{"compound": "3C-carborundum", "system": "Mn atom occupying a Si lattice site (Mn_Si), 3C polytype, charge 0, spin 3/2, about Cs symmetry, nucleus: Mn with 4 C at 1.97 to 1.99 Å, part of the defect and with the most spin", "method": "DFT-HSE06", "remark": "transition-metal guests' couplings missed their lab check; the orbital term is left out, and may be large", "⁵⁵Mn principal hyperfine coupling constant of smallest magnitude [MHz]": -12.1, "intermediate-magnitude principal value of the ⁵⁵Mn hyperfine tensor [MHz]": -86.3, "⁵⁵Mn hyperfine matrix eigenvalue with the largest absolute value [MHz]": -107, "core-polarisation part of the ⁵⁵Mn Fermi contact term [MHz]": -274}